Simulation summary

ScZnGaGe in Pmmm / SCAN (remark: doubtful: it includes the strain energy of another functional's geometry) / E_f -0.49 eV/atom
AuPbAs in P3m1 / DFT-LDA (remark: doubtful) / mean carrier speed at the Fermi energy 9.385 10⁵ m/s
L12 NiPt3 in Pm-3m / EAM (force field) / volume 13.9 Å³ per atom
CaMgTl2Br3Cl3 in P1 / DFT (PBEsol) / isotropically averaged refractive index n(λ → ∞) 1.995
Cd3HgSTe3 in R3m / r2SCAN meta-GGA (remark: without LO-TO splitting) / highest phonon wavenumber at q = 0 (without LO–TO splitting) 262 1/cm
Ti2CAs in R-3m / DFT-LDA / volume 12.8 Å³ per atom
ScNbMn2 in P4/mmm / DFT (PBEsol) / net spin moment 0.34 μB/atom
ilmenite-type NaMnCl3, biaxial ε∥ = +3%, (11-20) plane / LMBJ / maximum site-projected spin moment 4.511 μB
CdS in R3m / DD-RSH-CAM / calculated smallest direct gap 2.689 eV; vs observed: CdS (P63mc): band gap = 2.5 eV (298 K)
SnP in R-3m / DFT-LDA / DOS near EF (about ±0.2 eV) 0.094 states/eV per atom
GaAlTe3 in R32 / HSE06 hybrid DFT (remark: doubtful: it includes the strain energy of another functional's geometry) / E_f -0.32 eV/atom
Cs3LaLu2S6 in Cm / PET-OMat-S (machine-learned potential) / bulk modulus B0 39 GPa